WC predicts that HfZr$_{3}$O$_{8}$ (hafnium zirconium oxide) (C2/c, no. 15) (remark: doubtful: it includes the strain energy of another functional's geometry) has an energy relative to the ordered P$\bar{4}$m2 structure of 0.467 meV/atom.